First-principles data

2H-CuO$_{2}$Y by r2SCAN+rVV10 -> largest acousto-optic figure of merit for longitudinal sound 1.97 10⁻¹⁵ s³/kg, largest Brillouin figure n⁷p²/ρv 199 10⁻⁹ m² s/kg, change of the mean refractive index with pressure 3.63 10⁻³ per GPa, largest stress-optic coefficient 4.10 per TPa
γ-barium pentafluoroaluminate (P2$_{1}$) by r2SCAN+rVV10 -> largest acousto-optic figure of merit for longitudinal sound 2.27 10⁻¹⁵ s³/kg, largest Brillouin figure n⁷p²/ρv 47.1 10⁻⁹ m² s/kg, change of the mean refractive index with pressure 5.55 10⁻³ per GPa, largest stress-optic coefficient 1.76 per TPa
Mg$_{2}$Sb$_{2}$Sr (P$\bar{3}$m1) by r2SCAN+rVV10 -> largest acousto-optic figure of merit for longitudinal sound 7.99 10⁻¹⁵ s³/kg, largest Brillouin figure n⁷p²/ρv 246 10⁻⁹ m² s/kg, change of the mean refractive index with pressure 2.46 10⁻³ per GPa, largest stress-optic coefficient 23.5 per TPa
Ba$_{2}$O$_{16}$Zr$_{7}$ (R$\bar{3}$) by r2SCAN+rVV10 -> largest acousto-optic figure of merit for longitudinal sound 0.39 10⁻¹⁵ s³/kg, largest Brillouin figure n⁷p²/ρv 28.9 10⁻⁹ m² s/kg, change of the mean refractive index with pressure 0.25 10⁻³ per GPa, largest stress-optic coefficient 5.01 per TPa
Bi$_{2}$CaO$_{6}$ (P$\bar{3}$1m) by r2SCAN+rVV10 -> largest acousto-optic figure of merit for longitudinal sound 8.10 10⁻¹⁵ s³/kg, largest Brillouin figure n⁷p²/ρv 191 10⁻⁹ m² s/kg, change of the mean refractive index with pressure 2.10 10⁻³ per GPa, largest stress-optic coefficient 5.79 per TPa
LaO$_{9}$V$_{3}$ (P2$_{1}$/m) by r2SCAN+D4 -> largest acousto-optic figure of merit for longitudinal sound 15.16 10⁻¹⁵ s³/kg, largest Brillouin figure n⁷p²/ρv 488.8 10⁻⁹ m² s/kg, change of the mean refractive index with pressure 13.61 10⁻³ per GPa
Zr3SnO8 (P-43m) by r2SCAN+rVV10 -> largest acousto-optic figure of merit for longitudinal sound 0.36 10⁻¹⁵ s³/kg, largest Brillouin figure n⁷p²/ρv 36.0 10⁻⁹ m² s/kg, change of the mean refractive index with pressure -1.00 10⁻³ per GPa, largest stress-optic coefficient 8.72 per TPa
Ga$_{2}$O$_{7}$Si$_{2}$ (P2$_{1}$/c) by r2SCAN+rVV10 -> largest acousto-optic figure of merit for longitudinal sound 0.96 10⁻¹⁵ s³/kg, largest Brillouin figure n⁷p²/ρv 62.1 10⁻⁹ m² s/kg, change of the mean refractive index with pressure 1.50 10⁻³ per GPa, largest stress-optic coefficient 4.30 per TPa
orthorhombic indium monosulfide (Pnnm) by r2SCAN+rVV10 -> largest acousto-optic figure of merit for longitudinal sound 398.60 10⁻¹⁵ s³/kg, largest Brillouin figure n⁷p²/ρv 5108 10⁻⁹ m² s/kg, change of the mean refractive index with pressure 88.63 10⁻³ per GPa, largest stress-optic coefficient 41.2 per TPa
HgMg$_{2}$Se$_{5}$Zn$_{2}$ (I$\bar{4}$m2) by r2SCAN+rVV10 -> largest acousto-optic figure of merit for longitudinal sound 8.58 10⁻¹⁵ s³/kg, largest Brillouin figure n⁷p²/ρv 34.4 10⁻⁹ m² s/kg, change of the mean refractive index with pressure -4.72 10⁻³ per GPa, largest stress-optic coefficient 22.12 per TPa
Cu2GaAlTe4 (I-4) by r2SCAN+rVV10 -> largest acousto-optic figure of merit for longitudinal sound 56.10 10⁻¹⁵ s³/kg, largest Brillouin figure n⁷p²/ρv 167 10⁻⁹ m² s/kg, change of the mean refractive index with pressure -13.78 10⁻³ per GPa, largest stress-optic coefficient 42.68 per TPa
zirconium germanate (ZrGeO$_{4}$) (I4$_{1}$/a) by r2SCAN+rVV10 -> largest acousto-optic figure of merit for longitudinal sound 1.26 10⁻¹⁵ s³/kg, largest Brillouin figure n⁷p²/ρv 56.9 10⁻⁹ m² s/kg, change of the mean refractive index with pressure -1.15 10⁻³ per GPa, largest stress-optic coefficient 5.18 per TPa